compound & space group & theory & result \\
\hline
RhRuScSi$_2$ & I$\bar{4}$m2, tetragonal & r²SCAN & imaginary part of the interband dielectric function at 0.5 eV 18; imaginary part of the interband dielectric function at 0.75 eV 34; imaginary part of the interband dielectric function at 1 eV 20; imaginary part of the interband dielectric function at 1.25 eV 9.7; imaginary part of the interband dielectric function at 1.5 eV 16; imaginary part of the interband dielectric function at 2 eV 22 \\
SnCoU & P$\bar{6}$2m, hexagonal & r²SCAN & imaginary part of the interband dielectric function at 0.5 eV 37; imaginary part of the interband dielectric function at 0.75 eV 28; imaginary part of the interband dielectric function at 1 eV 22; imaginary part of the interband dielectric function at 1.25 eV 27; imaginary part of the interband dielectric function at 1.5 eV 29; imaginary part of the interband dielectric function at 2 eV 27 \\
NbVC2 & R-3m & r²SCAN & imaginary part of the interband dielectric function at 0.5 eV 105; imaginary part of the interband dielectric function at 0.75 eV 55; imaginary part of the interband dielectric function at 1 eV 33; imaginary part of the interband dielectric function at 1.25 eV 19; imaginary part of the interband dielectric function at 1.5 eV 14; imaginary part of the interband dielectric function at 2 eV 14 \\
Mg7Zn2 & P-3m1 & r²SCAN & imaginary part of the interband dielectric function at 0.5 eV 130; imaginary part of the interband dielectric function at 0.75 eV 110; imaginary part of the interband dielectric function at 1 eV 87; imaginary part of the interband dielectric function at 1.25 eV 41; imaginary part of the interband dielectric function at 1.5 eV 28; imaginary part of the interband dielectric function at 2 eV 13 \\
Al$_2$Au$_2$AgSr & P$\bar{3}$m1, trigonal & r²SCAN & imaginary part of the interband dielectric function at 3 eV 10; imaginary part of the interband dielectric function at 5 eV 3.9 \\
Au$_5$Sc$_3$ & P$\bar{6}$2m, hexagonal & r²SCAN & imaginary part of the interband dielectric function at 3 eV 9.3; imaginary part of the interband dielectric function at 5 eV 9.6 \\
Zn$_9$Pt$_2$Ba & I4$_1$/amd, tetragonal & r²SCAN & imaginary part of the interband dielectric function at 3 eV 12; imaginary part of the interband dielectric function at 5 eV 5.2 \\
TaPd8Zn2 & C2/m & r²SCAN & imaginary part of the interband dielectric function at 3 eV 16; imaginary part of the interband dielectric function at 5 eV 5.7 \\
AlZn$_2$Hf$_2$ & P4/mbm, tetragonal & r²SCAN & imaginary part of the interband dielectric function at 3 eV 12; imaginary part of the interband dielectric function at 5 eV 9.4 \\
AlNi$_6$Mo & P4/mmm, tetragonal & r²SCAN & imaginary part of the interband dielectric function at 0.5 eV 48; imaginary part of the interband dielectric function at 0.75 eV 62; imaginary part of the interband dielectric function at 1 eV 51; imaginary part of the interband dielectric function at 1.25 eV 49; imaginary part of the interband dielectric function at 1.5 eV 52; imaginary part of the interband dielectric function at 2 eV 35 \\
MgZr2In3 & Cmmm & r²SCAN & imaginary part of the interband dielectric function at 0.5 eV 28; imaginary part of the interband dielectric function at 0.75 eV 21; imaginary part of the interband dielectric function at 1 eV 21; imaginary part of the interband dielectric function at 1.25 eV 23; imaginary part of the interband dielectric function at 1.5 eV 20; imaginary part of the interband dielectric function at 2 eV 19 \\
Ni2PdSe6 & C2/m & r2SCAN+rVV10 & imaginary part of the interband dielectric function at 3 eV 8.6; imaginary part of the interband dielectric function at 5 eV 3.7 \\
Nb$_4$CN & C2/m, monoclinic & r²SCAN & imaginary part of the interband dielectric function at 0.5 eV 27; imaginary part of the interband dielectric function at 0.75 eV 25; imaginary part of the interband dielectric function at 1 eV 31; imaginary part of the interband dielectric function at 1.25 eV 29; imaginary part of the interband dielectric function at 1.5 eV 26; imaginary part of the interband dielectric function at 2 eV 21 \\
Ag$_3$Ba$_2$LiSb$_4$ & P$\bar{4}$m2, tetragonal & r2SCAN+rVV10 & imaginary part of the interband dielectric function at 3 eV 13; imaginary part of the interband dielectric function at 5 eV 6.8 \\
NiY$_2$C$_4$ & Ibam, orthorhombic & r²SCAN & imaginary part of the interband dielectric function at 3 eV 9.2; imaginary part of the interband dielectric function at 5 eV 4.6 \\
Ga$_2$Sc$_4$S & C2/m, monoclinic & r²SCAN & imaginary part of the interband dielectric function at 3 eV 8.3; imaginary part of the interband dielectric function at 5 eV 8.9 \\